At the r2SCAN+rVV10 level, C14H28MnN2O12S2 (space group P-1) shows a volume of 9 Å³/atom.
According to r2SCAN, CaYAgGe (space group F-43m) has a states at the Fermi level of 0.34 per eV per atom.
According to r2SCAN, Ag4 Au3 Pt1 (space group C2/m, no. 12) has a permittivity at 633 nm (ε1) of -10 and a permittivity at 633 nm (ε2) of 9.7.
According to r2SCAN, In4 Y3 (space group R-3, no. 148) has a resistivity times mean free path along worst axis of 27.1 ×10⁻¹⁶ Ω m².
According to r2SCAN, Ga1 Pd1 Pt1 Ti1 (space group I-4m2, no. 119) has a reflectance (450 nm) of 49 %, a reflectance (550 nm) of 51 %, a reflectance (633 nm) of 51 % and a reflectance (650 nm) of 53 %.
At the r2SCAN level, Al1 Ir4 La2 Sn3 (space group P-4m2, no. 115) shows an electrons per atom (filled shells, Al 3p) of 2.0, a band centre from the Fermi level (filled shells, Al 3p) of -3.35 eV, an electrons per atom (filled shells, Sn 5s) of 1.3, a band centre from the Fermi level (filled shells, Sn 5s) of -8.21 eV, an electrons per atom (filled shells, Sn 5p) of 2.6 and a band centre from the Fermi level (filled shells, Sn 5p) of -3.53 eV.
At the r2SCAN level, La2 Pd1 Sn3 (space group Cm, no. 8) shows a width of hyperbolic range of 0.00 eV and a mean interband ε2 from 800 to 2500 nm of 45.
According to r2SCAN, La2Cu4GaAl3 (space group P-4m2) has a resistivity times mean free path along worst axis of 15.9 ×10⁻¹⁶ Ω m².